Simulation summary

| Compound | Symmetry | System | Method | Result |
|---|---|---|---|---|
| VSiC2 | P3m1 | under biaxial strain of -1.6% in the (0001) plane | DFT (PBEsol) | lattice parameter along the a axis 3.057 Å; c 10.46 Å; mass density 4.042 g/cm³; average nearest-neighbor distance 1.886 Å; distance from vanadium to the closest atom in its first coordination shell 1.905 Å; longest V–neighbour distance in the first coordination sphere 1.997 Å |
| Hf2GeSiO8 | I-4 | +1.6% biaxial strain in the (001) plane, other dimensions held | HSE06@PBE | calculated smallest valence-to-conduction band gap at the same k-point 6.421 eV |